Computed values

tetragonal Zr$_2$Pd$_2$GaSb (I$\bar{4}$2d, No. 122) was studied in r²SCAN, where its magnitude of the Ga quadrupole coupling constant equals 4.01 MHz, its Ga NQR frequency ν$_{NQR}$ (highest line) equals 2.01 MHz, its V$_{zz}$(Sb) equals 2.05 ×10²¹ V/m², its electric field gradient asymmetry η at the antimony nucleus equals 0.00, its magnitude of the Sb quadrupole coupling constant equals 27.0 MHz and its Sb NQR frequency ν$_{NQR}$ (highest line) equals 8.09 MHz.

Within r²SCAN, V3CrMn2 (P4/mmm) is found to have a magnitude of the Mn quadrupole coupling constant of 8.05 MHz and a Mn NQR frequency ν$_{NQR}$ (highest line) of 2.41 MHz.

monoclinic Ba(N$_3$)Br (P2$_1$/m, No. 11) was studied in r²SCAN, where its magnitude of the Br quadrupole coupling constant equals 32.1 MHz and its Br NQR frequency ν$_{NQR}$ (highest line) equals 16.7 MHz.

tetragonal ZrPt$_9$Ga$_2$ (P4/mmm, No. 123) was studied in r²SCAN, where its magnitude of the Ga quadrupole coupling constant equals 0.233 MHz and its Ga NQR frequency ν$_{NQR}$ (highest line) equals 0.117 MHz.

Within r²SCAN, La2MoO6 (P21/c) is found to have a magnitude of the Mo quadrupole coupling constant of 1.85 MHz and a Mo NQR frequency ν$_{NQR}$ (highest line) of 0.534 MHz.

Within r²SCAN, tetragonal Zr$_3$Pd$_2$Al (P4/mmm, No. 123) is found to have a magnitude of the Al quadrupole coupling constant of 8.87 MHz and an Al NQR frequency ν$_{NQR}$ (highest line) of 2.66 MHz.

monoclinic RbMoBr$_3$Cl$_3$ (Cm, No. 8) was studied in r²SCAN+U+rVV10, where its magnitude of the Mo quadrupole coupling constant equals 5.48 MHz and its Mo NQR frequency ν$_{NQR}$ (highest line) equals 1.64 MHz.

Within r²SCAN, tetragonal BaIr$_2$AsP (I4mm, No. 107) is found to have a magnitude of the As quadrupole coupling constant of 38.5 MHz, an As NQR frequency ν$_{NQR}$ (highest line) of 19.3 MHz, a V$_{zz}$(P) of -3.63 ×10²¹ V/m² and an electric field gradient asymmetry η at the phosphorus nucleus of 0.00.